Simulation summary

| Compound | Space group | System | Functional | Theoretical electronic band gap [eV] |
|---|---|---|---|---|
| (100)-oriented LaNiAgSi2 surface | P4/nmm | 4.2-Å-thick slab | HSE06 | 0.00 |
| lead hexafluorozirconate (PbZrF6) | - | film, in (110) orientation,, film thickness ~9 Å | HSE03 | 6.56 |